crystal; symmetry; case; method; remark; result
AuSnBi; P3m1; -; r2SCAN; -; density of states within about 0.4 eV of the Fermi level 0.499 states/eV per atom
Ru2CuAl3; P4/mmm; O_i^{×}, 24-atom cell; mBEEF; doubtful; density of states within about 0.4 eV of the Fermi level 0.283 states/eV per atom
hcp titanium; -; Ir_Ti, 1 in 36; r2SCAN+SOC; -; density of states within about 0.4 eV of the Fermi level 1.189 states/eV per atom
Be2Ag4SiGeTe8; Amm2; -; r2SCAN; -; density of states within about 0.4 eV of the Fermi level 0.187 states/eV per atom
VCrRu2; P4/mmm; -; PBEsol; -; "density of states within about 0.4 eV of the Fermi level 1.229 states/eV per atom; spin polarisation near the Fermi level 44.47 %; largest spin moment on one atom 2.080 μB; energy of mixing from VRu and CrRu in the Pm-3m structure -25.76 meV/atom"
Au2Ag7; P-31m; -; r2SCAN+SOC; doubtful; density of states within about 0.4 eV of the Fermi level 0.281 states/eV per atom
YCo2Ge2; Cmme; Al substituting for Co (5-fold site), 1 in 12; PBEsol; -; density of states within about 0.4 eV of the Fermi level 0.664 states/eV per atom
SrCa2Pd2; P4/mbm; -; r2SCAN+rVV10; -; density of states within about 0.4 eV of the Fermi level 0.405 states/eV per atom